Relaxed structures from a DFT study of the gas-phase silylation SiBr4 + Si2Cl6 → SiBr3SiCl3 + SiBrCl3

They can include metastable forms and fragments. Learned potentials proposed many of the starting structures.

A free molecule (3 Br, 3 Cl and 2 Si atoms, singlet), relaxed in ωB97X-D3(BJ):
8
pbc="F F F"
Cl 2.277 -0.549 1.241
Si 0.726 -0.911 -0.013
Cl -0.272 -2.568 0.595
Cl 1.42 -1.186 -1.897
Si -0.709 0.891 0.013
Br -2.381 0.475 -1.336
Br -1.44 1.18 2.055
Br 0.378 2.668 -0.657
